When zinc-blende-type Al0.67Sc0.33N alloyed with La at a cation fraction of 8.33% (stress-free, one quasi-random Al28Sc16La4N48 cell) is calculated with r2SCAN (remark: not checked against measurements), the total energy difference with respect to the wurtzite phase is 118.9 meV per formula unit.

We ran r2SCAN+rVV10 on a theta-Al2O3 (100) slab model (space group C2/m, 6 cation layers, no substrate) (indexed on a 11.8 × 2.9 × 5.6 Å cell, 2×1 cell, with 3 HF taken up on each face per 33 Å² cell) (remark: not checked against measurements) and found that its surface stress f_xx (x along the 5.81 Å cell edge, tensile > 0) is -1.37 N/m, its surface stress σ_s perpendicular to the 5.81 Å cell vector (negative if compressive) is 0.58 N/m and its abs. shear surface stress (along the 5.81 Å cell axis) is 0.00 N/m.

We ran HSE06+rVV10 on r2SCAN+rVV10 geometries on single Cu atom on suspended single-layer 1H-MoTe2 with one V_Te in the top face (remark: not checked against measurements; the highest hop lies on one face, not in the crossing) and found that its penetration barrier from above, relative to the landing site is 1.87 eV and its E_a for penetration of the sheet from below, from the landing site is 0.41 eV.

We ran HSE06 ΔSCF on r2SCAN+rVV10 geometries on an I atom (in HI2Si; bonded to Si; one of 2 alike) of reacted SiH2I2 (split into HI2Si (on O) and H (on Si)) on surface of dried amorphous SiO2, with exposed Si atoms under strain and 1.4 free OH per square nanometre (coverage 0.69 per nm²) (remark: not checked against measurements; one small patch, and a learned potential made the glass; the surface is metastable, as it has a lower form; other products may be lower) and found that its I 3d5/2 binding energy minus that of I bonded to Si in gaseous SiH2I2 is -0.65 eV.

We ran r2SCAN+rVV10 on the reaction N-H* + Ru(EtCp)(NC4H4) → N-Ru(EtCp)* + pyrrole (Ru(EtCp)(NC4H4) = (ethylcyclopentadienyl)(pyrrolyl)ruthenium) on AlN(0001) with 0.75 ML NH2 + 0.25 ML NH3 on the surface Al atoms (1.00 nm² cell) (remark: other bonds change too; the polar slab has an unscreened field) and found that its final-state (FS) bond length of the new Ru–N bond is 1.88 Å.

We ran r2SCAN + Landauer transport on the antiphase boundary on (3 1 0) with displacement vector 1/2[1 -1 1] in CsCl-type ScAl (remark: this method missed its lab check on pure metals' clean boundaries; without spin, though a magnetic state lies lower) and found that its RA product is 2.73 fΩ m², its average probability of electron reflection is 51.0 % and its Landauer conductance per unit area is 0.1869 ×10¹⁵ S/m².

We ran PBE0-D3(BJ)//ωB97X-D3(BJ) on the reactant complex of the gas-phase protolysis WH2Cp2 + HCOOH → WH2(HCOO)Cp + CpH (singlet) (remark: not checked against measurements) and found that its H(298 K) − ΣH(free reactants, 298 K) is -42.2 kJ mol⁻¹.

We ran r2SCAN ΔSCF on r2SCAN+rVV10 geometries on a surface Cu atom (bonded to 9 Cu, and to 2 C of the adsorbate; 0.1 Å above the adsorbate-free surface's top heavy atom) beside reacted MgCp2 (split into C5H5Mg (on Cu) and C5H5 (on Cu)) on clean (111) surface of copper (coverage 1.14 per nm²) (remark: its lab check passed, but had no case like this; other products may be lower) and found that its Cu 2p3/2 core-level binding energy relative to E_F (calibrated against one experimental peak) is 932.76 eV, its E_B(Cu 2p3/2) − E_B(substrate Cu 2p3/2) is -0.05 eV, its Cu 2p3/2 core-level shift excluding final-state screening, relative to the same line of the substrate is -0.12 eV and its Cu 2p3/2 core-level shift from the substrate line (final-state part only) is 0.07 eV.

We ran PBEsol ΔSCF on r2SCAN geometries on Pt substituting for Ga (Pt_Ga) in monoclinic IGZO (No. 10) (Ga and Zn ordered in rows, charge -1, atom: O with 1 Ga at 1.81 Å, 2 Zn at 1.98 to 2.23 Å and 1 Pt at 2.03 Å, 2.0 Å from the defect) (remark: such values missed their lab check) and found that its O 1s BE shift referenced to the same crystallographic site in the pristine host is -0.52 eV and its ΔE_B(O 1s) relative to the perfect-crystal O site average is -0.25 eV.

We ran r2SCAN+rVV10//rev-vdW-DF2 on Mo((CH3)3CN)(N(CH3)2)2 adsorbed on Mo(321) (remark: the same calculation in rev-vdW-DF2 missed its lab check) and found that its energy of formation from Mo(s), CH4(g), NH3(g) and H2(g) is 3.46 eV.

When the reaction CH3OH* → CH3O* + H* on Ni/Si-terminated NiSi(010) (axes b < a < c) is calculated with rev-vdW-DF2 (remark: not checked against measurements), the reaction energy with each species adsorbed separately is -0.94 eV.

When the CHF2⁺ + CHF2 + 2e⁻ channel in electron ionization of gaseous CHF2CHF2 (parent molecule: 1,1,2,2-tetrafluoroethane) is calculated with PBE0-D3(BJ)//ωB97X-D3(BJ), the reaction threshold energy from thermochemistry at 0 K is 12.57 eV.

We ran HSE06 on a Si dangling bond (backed by three Si, a centre of the Pb family) with added H near the interface of SiO2 on Si(001) (model 3) (0.9 Å into the Si from interface 1) (remark: one site in one model; a lower structure may be missing; this method missed its lab check) and found that its E_b(H) at constant q = 0 (vs. free H atom, E_b > 0 means bound) is 3.44 eV, its E_b vs. free H atom (E_F = E_V of Si, positive if bound) is 3.44 eV, its binding energy relative to an isolated H atom with the Fermi level at Si midgap (positive = bound) is 3.44 eV and its energy gained on binding a free hydrogen atom when the Fermi level lies at the conduction band minimum of silicon is 3.16 eV.

When AlN (wurtzite), Ca content 16.7% and Zr content 16.7% of cation sites ((0001) film at +1% biaxial strain, one quasi-random Al32Ca8Zr8N48 cell) is calculated with r2SCAN+rVV10 (remark: not checked against measurements), the static dielectric constant perpendicular to c at fixed strain is 10.36 and the static dielectric tensor component ε_33 at fixed strain is 13.71.

We ran HSE06 ΔSCF on r2SCAN geometries on Y substituting for Ti (Y_Ti) in rutile (titania) (charge -1, atom: O with 2 Ti at 1.89 to 1.90 Å and 1 Y at 2.19 Å, 2.2 Å from the defect) (remark: such values missed their lab check) and found that its O 1s XPS chemical shift relative to the defect-free host is -0.22 eV.

When the ligand transfer F* + SiCl4 → Cl* + SiFCl3, which hands Cl to a top Ga atom (originally bonded to 3 F and 2 O; already with 1 Cl in place of as many F) on fluorinated beta-Ga2O3(010), 11.6 F/nm² (1.37 nm² cell) is calculated with ωB97M-V//r2SCAN+rVV10 (remark: not checked against measurements; the surface is metastable, as it has a lower form), the initial-state adsorption energy E_ads (negative values indicate binding) is -0.70 eV, the reaction energy from the separated reactants to the separated products is -0.54 eV, the reaction energy from the separated reactants to the adsorbed products, before desorption is -1.18 eV and the energy of the desorbed gaseous product relative to its adsorbed state is 0.64 eV.